Simulation summary

TiAgAu2P5 in Pmmm by r2SCAN+rVV10 => mass density 7.04 g cm⁻³, energy above the lowest-energy combination of other phases 200 meV/atom, cohesive energy 3.90 eV/atom, DOS at the Fermi level 0.41 per eV per atom
Bi4Te5 in C2/m by r2SCAN+rVV10 => mass density 7.76 g cm⁻³, energy above the lowest-energy combination of other phases 3 meV/atom, cohesive energy 2.77 eV/atom
Y2CoTi2N5 in Cm by r2SCAN => mass density 5.88 g cm⁻³, energy above the lowest-energy combination of other phases 89 meV/atom, cohesive energy 6.13 eV/atom, DOS at the Fermi level 0.06 per eV per atom
MoNiIrSi2 in P21/m by r2SCAN => mass density 10.06 g cm⁻³, cohesive energy 5.91 eV/atom, DOS at the Fermi level 0.561 per eV per atom
CaIn2O4 in Cmcm by r2SCAN => mass density 6.26 g cm⁻³, cohesive energy 4.86 eV/atom
Ag3ScGeO5 in C2/m by r2SCAN => mass density 6.59 g cm⁻³, energy above the lowest-energy combination of other phases 40 meV/atom, cohesive energy 4.63 eV/atom
Ag3InHfO5 in P21/m by r2SCAN => mass density 6.53 g cm⁻³, energy above the lowest-energy combination of other phases 179 meV/atom, cohesive energy 4.66 eV/atom
Zn4SnO5 in P21 by r2SCAN+rVV10 => mass density 5.47 g cm⁻³, energy above the lowest-energy combination of other phases 32 meV/atom, cohesive energy 4.04 eV/atom
As2TeS2 in Pnma by r2SCAN+rVV10 => mass density 4.65 g cm⁻³, energy above the lowest-energy combination of other phases 95 meV/atom, cohesive energy 2.99 eV/atom
RhNb2O7 in Pnna by r2SCAN+rVV10 => mass density 5.81 g cm⁻³, energy above the lowest-energy combination of other phases 84 meV/atom, cohesive energy 6.20 eV/atom, DOS at the Fermi level 0.15 per eV per atom
Y3GaO6 in P-1 by r2SCAN+U => mass density 5.47 g cm⁻³
FeCoAg2 in I4/mmm by r2SCAN => mass density 9.38 g cm⁻³, energy above the lowest-energy combination of other phases 512 meV/atom, cohesive energy 3.38 eV/atom, DOS at the Fermi level 0.45 per eV per atom
Lu4O5 in P63/mmc by r2SCAN => mass density 9.37 g cm⁻³, energy above the lowest-energy combination of other phases 196 meV/atom, cohesive energy 6.88 eV/atom
Sc6Os7Al8Si8 in Fm-3m by r2SCAN => mass density 7.65 g cm⁻³, cohesive energy 5.80 eV/atom, DOS at the Fermi level 0.651 per eV per atom
K3Sr5Nb4V4O24 in C2 by r2SCAN => mass density 5.14 g cm⁻³, energy above the lowest-energy combination of other phases 25 meV/atom, cohesive energy 6.05 eV/atom
Mn6Cu3Ga in P4/nmm by r2SCAN => mass density 7.27 g cm⁻³, energy above the lowest-energy combination of other phases 19 meV/atom, cohesive energy 3.52 eV/atom, DOS at the Fermi level 0.27 per eV per atom